DFT results

InAlS3 (space group R3c) | PET-OMat-S (machine-learned potential) (remark: without LO-TO splitting) | maximum zone-center phonon frequency (no LO-TO splitting) 348 cm^-1
tetragonal As2 Ba1 Cr1 Ni1 (space group I-4m2, #119), at 8 GPa | r2SCAN meta-GGA (remark: doubtful) | softest optical mode frequency at q = 0 (negative if unstable) 107.1 cm^-1
Y2C3N6 (space group C2/m) | GW (G0W0@r2SCAN) | calculated smallest valence-to-conduction band gap at the same k-point 4.370 eV
orthorhombic Mo3 W1 (space group Cmmm, #65) | r2SCAN meta-GGA | volume per atom 16 Å³ per atom